{"compound": "Ga4InAl2N7", "space_group": "R3m", "method": "DFT (r2SCAN)", "me* [m_0]": 0.32}
{"compound": "VInPF6", "space_group": "P3", "method": "DFT (r2SCAN)", "remark": "doubtful", "me* [m_0]": 1.75}